- ZnMg3Ba (#11): r²SCAN interband ε_2 at 0.5 eV 73, interband ε_2 at 0.75 eV 51, interband ε_2 at 1 eV 39, interband ε_2 at 1.25 eV 33, interband ε_2 at 1.5 eV 26, interband ε_2 at 2 eV 16
- CoCrVSi (#216): r²SCAN 3p-projected electron count per Si site in the occupied bands 3.0, occupied Si 3p band center relative to the Fermi level -4.62 eV
- Al2Co3Mn (#123): r²SCAN B_0 184 GPa
- RhNiScGe3 (#139): r²SCAN interband ε_2 at 0.5 eV 54, interband ε_2 at 0.75 eV 40, interband ε_2 at 1 eV 30, interband ε_2 at 1.25 eV 26, interband ε_2 at 1.5 eV 29, interband ε_2 at 2 eV 20